* InAl₂NP₂ (P3m1): HSE DOS within ~0.4 eV of EF 0.035 states/eV per atom
* Ti8Fe6IrPt (I4/mmm), -3% biaxial strain in the (110) plane: v2-sregTM DOS within ~0.4 eV of EF 0.829 states/eV per atom
* V₄NO (I4₁md), at the lattice parameters of Ti₄NO: optB86b-vdW DOS within ~0.4 eV of EF 1.018 states/eV per atom
* Sc₃TiO₂ (P6₃/mmc), pressurized to 6 GPa: LAK DOS within ~0.4 eV of EF 0.526 states/eV per atom
* Cu₄P₆N₁₂O (I4̄3m): MN15-L DOS within ~0.4 eV of EF 0.373 states/eV per atom, electron spin polarization in an energy window around EF -78.22 %, largest atomic spin magnetic moment 0.591 Bohr magnetons
* AgAu₇CuSn₂ (Cm), -2.25% uniaxial deformation along [100]: LDA DOS within ~0.4 eV of EF 0.312 states/eV per atom
* Zr₂TiCo₃Cu₆ (Cmmm): GGA-PBEsol DOS within ~0.4 eV of EF 0.382 states/eV per atom, total energy with respect to the Fmmm-ordered phase 0.973 meV per atom
* VSi2 (Pnma): LDA DOS within ~0.4 eV of EF 0.649 states/eV per atom
* LaMnSiN (P4/nmm), ferromagnetic order: HSE DOS within ~0.4 eV of EF 0.328 states/eV per atom, electron spin polarization in an energy window around EF -17.05 %, largest atomic spin magnetic moment 3.087 Bohr magnetons
* CsMnFeO₆ (P3̄1m), at the lattice parameters of CsMnOsO₆: GGA-PBEsol DOS within ~0.4 eV of EF 0.469 states/eV per atom, electron spin polarization in an energy window around EF 27.96 %, largest atomic spin magnetic moment 1.462 Bohr magnetons
* MnFeSn (Pnma), (001) in-plane biaxial strain of -1.2%: HSE DOS within ~0.4 eV of EF 0.316 states/eV per atom, electron spin polarization in an energy window around EF -22.50 %, largest atomic spin magnetic moment 3.800 Bohr magnetons
* Ta4Nb7 (P-1), -0.5% biaxial strain in the (001) plane: r²SCAN DOS within ~0.4 eV of EF 1.355 states/eV per atom, energy difference ΔE with respect to the unstrained lattice 0.499 meV per atom, mean in-plane stress (negative in compression) -0.895 GPa